{"formula": "MoPt6Au", "sg": "P4/mmm", "xc": "r²SCAN", "mean Bader basin volume (Mo) [Å³]": 11.9, "mean Bader basin volume (Pt) [Å³]": 16.0, "mean Bader basin volume (Au) [Å³]": 16.1}
{"formula": "Ag3MoO3F3", "sg": "R3", "xc": "r²SCAN", "mean Bader basin volume (Ag) [Å³]": 18.3, "mean Bader basin volume (Mo) [Å³]": 8.8, "mean Bader basin volume (O) [Å³]": 12.8, "mean Bader basin volume (F) [Å³]": 12.2}
{"formula": "K2GaI5", "sg": "I4mm", "xc": "r2SCAN+rVV10", "quadrupole coupling size (Ga) [MHz]": 5.00, "highest NQR line (Ga) [MHz]": 2.50}
{"formula": "Mg2NiGa", "sg": "P6_3/mmc", "xc": "r²SCAN", "bulk modulus [GPa]": 76}
{"formula": "SrMgGa", "sg": "C2/m", "xc": "r²SCAN", "plasma frequency [eV]": 3.59, "rms Fermi velocity [×10⁵ m/s]": 4.82, "resistivity times mean free path [×10⁻¹⁶ Ω m²]": 20.5, "lowest plasma frequency [eV]": 2.64, "highest plasma frequency [eV]": 4.20, "resistivity times mean free path along best axis [×10⁻¹⁶ Ω m²]": 17.3}
{"formula": "KEuP4O12", "sg": "P2_1/c", "case": "Eu-151 Moessbauer spectrometry", "xc": "r²SCAN", "isomer shift against EuF3 (Eu) [mm/s]": 1.6}
{"formula": "Nb12IrGa3", "sg": "Pmmm", "xc": "r²SCAN", "reflectance (450 nm) [%]": 58, "reflectance (550 nm) [%]": 63, "reflectance (633 nm) [%]": 65, "reflectance (650 nm) [%]": 64}
{"formula": "NiUSe3", "sg": "Pnma", "xc": "r²SCAN", "field gradient Vzz (Ni) [×10²¹ V/m²]": -11.8, "field gradient's asymmetry (Ni)": 0.14, "quadrupole coupling size (Ni) [MHz]": 46.1, "highest NQR line (Ni) [MHz]": 23.2}
{"formula": "Nb3MoGa2C2", "sg": "P3m1", "xc": "r²SCAN", "field gradient Vzz (Mo) [×10²¹ V/m²]": -1.14, "field gradient's asymmetry (Mo)": 0.00, "quadrupole coupling size (Mo) [MHz]": 0.609, "highest NQR line (Mo) [MHz]": 0.183}
{"formula": "BaPd2BiAs", "sg": "P2_1/m", "xc": "r²SCAN", "remark": "metallic, and in good metals electrons carry most of the heat", "bulk over shear modulus": 3.27, "longitudinal sound speed [km/s]": 3.37, "transverse sound speed [km/s]": 1.57, "mean sound speed [km/s]": 1.77, "Debye temperature [K]": 183, "minimum lattice thermal conductivity [W/(m K)]": 0.44}
{"formula": "MnVSbO6", "sg": "Pbcn", "xc": "r2SCAN+U", "electron mass (along c) [m_e]": 1.1, "electron mass (along a) [m_e]": 1.5, "electron mass (along b) [m_e]": 2.1}
{"formula": "CsLaCo2Br8", "sg": "R-3", "xc": "r2SCAN+U+rVV10", "net magnetic moment [μB per atom]": 0.0}
{"formula": "Tl3ZnBr5", "sg": "I4/mcm", "xc": "r2SCAN+rVV10", "volume [Å³ per atom]": 31}
{"formula": "CaAgZnF6", "sg": "P42nm", "xc": "r²SCAN", "electron density of states mass [m_e]": 8.7, "effective density of conduction states at 300 K [per cm³]": 6.4e+20, "distance to the next conduction band of its spin [eV]": 0.00, "hole density of states mass [m_e]": 29, "effective density of valence states at 300 K [per cm³]": 3.9e+21, "distance to the next valence band of its spin [eV]": 0.00}
{"formula": "Ti4CrGe3", "sg": "I4/mcm", "xc": "r²SCAN", "net magnetic moment [μB per atom]": 0.0}
{"formula": "Pt2AuTe3", "sg": "P-3m1", "xc": "r²SCAN", "states at the Fermi level [per eV per atom]": 0.36}